Computed values

We ran HISS on W2MoSiC4 (P3m1) (-1% biaxial strain in the (0001) plane) and found that its theoretical E_gap is 0.00 eV.